GW (G₀W₀@PBE) gives HfTi3O8 (space group C2/m) a calculated band gap of 3.34 eV.
GLLB-SC predicts that trigonal MgHgZn<sub>2</sub>S<sub>4</sub> (space group P3m1, trigonal) (biaxially strained by +2.4% in the (0001) plane, cell otherwise fixed) has a calculated band gap of 1.92 eV.
HSE06@PBE predicts that ZB InP has a calculated band gap of 1.12 eV. When it is measured, the band gap is 1.3 eV (sphalerite).
HSE06@PBE predicts that orthorhombic InGaAlAs<sub>3</sub> (space group Imm2, orthorhombic) has a calculated band gap of 0.96 eV.
PBE gives trigonal Cd<sub>2</sub>SeTe (space group P3m1, trigonal) a calculated band gap of 0.17 eV.
PBE predicts that Ta3GeSn2 (space group P3m1) has a calculated band gap of 0.00 eV.
WC gives tetragonal CoIn<sub>3</sub> (space group P4<sub>2</sub>/mnm, tetragonal) a calculated band gap of 0.00 eV.
PBEsol gives CdZnS2 (space group P3m1) (on the lattice of CdZnSe2) a calculated band gap of 0.97 eV.
PBEsol predicts that trigonal HfSiC<sub>2</sub> (space group P3m1, trigonal) has a calculated band gap of 0.57 eV.
GW (G₀W₀@PBE) gives orthorhombic BaSrSnTiO<sub>6</sub> (space group Pmm2, orthorhombic) a calculated band gap of 4.87 eV.
HSEsol predicts that pyrite RuS<sub>2</sub> (space group Pa-3, cubic) (under an applied pressure of 6 GPa) has a calculated band gap of 1.70 eV. As measured, RuS2 (pyrite, Pa-3) has a band gap of 1.25 eV (n-type).
PBEsol predicts that orthorhombic MgAl<sub>3</sub> (space group Cmmm, orthorhombic) ((001) in-plane biaxial strain of +1.5%) has a calculated band gap of 0.00 eV.